Computed values

HSE06 predicts that the (010) surface plane of Ti3C2N (space group #71) (thickness t = 6.4 Å) has a N(E) within ~0.2 eV of E_F of 0.207 states/eV per atom. r2SCAN gives a neutral vacancy on the Cu sublattice in CaAu10Cu2 (space group #2) (26-atom host supercell) an average outward displacement of the defect's nearest neighbors of -0.037 Å and a maximum atomic displacement in the host lattice of 0.070 Å. SevenNet-l3i5+D3(BJ) (machine-learned potential) gives Cs3AgO (space group P63/mmc) a formation energy from the elements of -0.59 eV atom⁻¹. HISS+SOC gives the (010) surface plane of LaBiO3 (space group #14) (thickness t = 12.7 Å) (remark: doubtful: the cells may differ in a second way, such as a distortion that only some of them made, so their differences needn't come from the stated change) an IP of 5.69 eV. r2SCAN predicts that Co2Pt2NiAl (space group #99) (remark: doubtful) has a N(E) within ~0.2 eV of E_F of 0.675 states/eV per atom and a spin polarization near E_F of -31.59 %. r2SCAN gives a neutral vacancy on the Cl sublattice (4-fold site) in alpha-Gd2NCl3 (24-atom host supercell) a total magnetic moment per cell of 56.99 Bohr magnetons and a highest spin magnetic moment among all atomic sites of 6.850 Bohr magnetons. LDA gives PtPdS4 (space group #12) (remark: doubtful) an effective mass of electrons of 0.50 m_e. r2SCAN gives Ca substituting for Mg in Ba2MgBiO6 (space group Fm-3m) (1 in 4) a ΔE_sub of -0.22 eV. N12 predicts that the (100) surface plane of Zr5FePt2 (space group #55) (thickness t = 7.2 Å) has a work function Φ of 2.80 eV. AM05 predicts that a Sb atom occupying a Sn lattice site in Sn2Ge5Si5 (space group #115) (sublattice concentration 1/4) (remark: doubtful: it includes the strain energy of another functional's geometry) has a ΔE_sub of 0.67 eV. GAM gives an O atom occupying a F lattice site in SrMoF6 (space group #148) (x_O = 4.17%) (remark: doubtful: the average over energy may be far from the value at the Fermi level itself, and can even change the other way) a N(E) within ~0.4 eV of E_F of 0.419 states/eV per atom. PBEsol+SOC gives Mn substituting for Ta in Ba2LaTaO6 (space group R-3) (1 in 4) a total magnetic moment per cell of 2.042 Bohr magnetons, a highest spin magnetic moment among all atomic sites of 2.089 Bohr magnetons and a maximum magnitude of the site-projected orbital moment of 0.087 Bohr magnetons.